Ba2Zr3MoF20 (space group P1) was studied in r2SCAN (remark: the magnetic order is undecided), where its net magnetic moment μ equals 0.1 Bohr magnetons per atom. Zr8C2N3(201) surface (space group C2/m) was studied in r2SCAN, where its surface energy γ equals 2.2 J/m2. Within RPBE, the (31-1) surface of Sc2Ta2C3 (space group C2/m) is found to have a DFT-RPBE adsorption energy E_ads of H of -0.75 eV, a DFT-RPBE adsorption energy E_ads of N of -2.42 eV and a RPBE adsorption energy of H relative to that of N of 1.664 eV. A neutral O vacancy (V_O) in ZnMnSnO4 (space group P4_122) (O-rich chemical potentials) was studied in r²SCAN+U, where its E_form equals 4.3 eV. Within r2SCAN, Zr2Ti3Os(01-12) surface (space group R-3m) is found to have a work function Φ of 3.5 eV. Within RPBE, Pd3Ge2(100) surface (space group Cmcm) is found to have a work function Φ of 4.5 eV. ZrHg3 (space group Pm-3m) was studied in r2SCAN, where its formation enthalpy equals -0.1 eV/atom. SrSi7P10 (space group P1) was studied in r2SCAN, where its ε∞ (r2SCAN) equals 10.16. ordered Hf0.5Zr1.5N (space group P-3m1) was studied in r²SCAN+rVV10 (remark: the magnetic order is undecided), where its net magnetic moment μ equals 0.1 Bohr magnetons per atom. Within PBEsol, the (10-11) surface of Li2Cu3Ga (space group R-3m) is found to have a surface energy γ of 1.2 J/m2. Cs3SbSe3 (space group P2_13) was studied in r²SCAN+rVV10, where its theoretical density equals 4.29 g cm⁻³, its decomposition energy (negative if stable) equals -77 meV atom⁻¹ and its cohesive energy (E_coh) equals 3.05 eV/atom. Zn in an interstitial position (Zn_i) in Ga2MoO6 (space group P4_2/mnm) was studied in r2SCAN (remark: with the framework broken), where its single-atom zinc binding energy in the host equals 0.67 eV.